Calculations on the etch step (*Si)3Si(OH) + HCl(g) → (*Si)3SiCl + H2O(g) (HCl replacing OH) on OH-Si(111) (every atop Si site bearing one OH) (1.15 nm² cell) with HSE06-D3(BJ)//r²SCAN+rVV10 with a ωB97M-V cluster correction (remark: not checked against measurements; a proton is already shared or passed in the adsorbed state) yield an adsorption energy ΔE_ads of the unreacted species (more negative = more strongly bound) of -0.43 eV.
With r²SCAN+rVV10, we obtain for the etch step (*O)ZrF3 + HF(g) → *OH + ZrF4(g) (HF breaking the last Zr-O back bond; once the site has reacted with 2 HF; Zr in place of the reacting Si atom; the site also has a dative bond to *OH) on hydroxylated (101) face of α-cristobalite (SiO2) bearing 4.9 Q³ silanols per nm² (1.63 nm² cell) (remark: not checked against measurements) an adsorption energy ΔE_ads of the unreacted species (more negative = more strongly bound) of -0.61 eV, a ΔE_rxn with reactants and products at infinite separation of 0.90 eV, an energy of reaction for the most favourable site examined, with reactants and products at infinite separation of 0.79 eV, an energy of the adsorbed products relative to the separated reactants of -0.82 eV and a desorption energy E_des of the volatile product of 1.72 eV.
Calculations on the etch step (*Ge)GeH2(OH) + HF(g) → *GeH + GeH2F(OH)(g) (HF breaking the last Ge-Ge back bond) on Ge(111), with one H on each top Ge atom (1.25 nm² cell) with HSE06-D3(BJ)//r²SCAN+rVV10 with a CCSD(T) cluster correction (remark: not checked against measurements) yield an adsorption energy ΔE_ads of the unreacted species (more negative = more strongly bound) of -0.45 eV, a ΔE_rxn with reactants and products at infinite separation of 0.02 eV, an energy of the adsorbed products relative to the separated reactants of -0.22 eV and a desorption energy E_des of the volatile product of 0.24 eV.
Calculations on the etch step (*N)2(*NH)SiH + H2O(g) → (*N)(*NH)SiH(OH) + *NH (H2O breaking the Si-N back bond (to *N)) on (0001) face of β-Si3N4 carrying 6.0 Si–H and 6.0 NH per nm² (1.50 nm² cell) with HSE06-D3(BJ)//r²SCAN+rVV10 with a ωB97M-V cluster correction (remark: not checked against measurements) yield an adsorption energy ΔE_ads of the unreacted species (more negative = more strongly bound) of -0.37 eV and an E_rxn (product minus isolated reactants) of 0.61 eV.